crystal & theory & remark & nearest-neighbour distance to W at the saddle point for the most facile hop [angstrom] & height above the topmost atom of the clean surface at the saddle point of the lowest-barrier hop [angstrom] & atoms-in-molecules (AIM) charge at the saddle point of the minimum-barrier hop [e] & absolute Hirshfeld spin moment of the adatom at the saddle point of the easiest hop [μB] \\
\hline
W adatom (single) on W(110), top layer W_3In in composition & r2SCAN+rVV10 & the added element's arrangement is assumed & 2.30 & 1.47 & -0.02 & 2.28 \\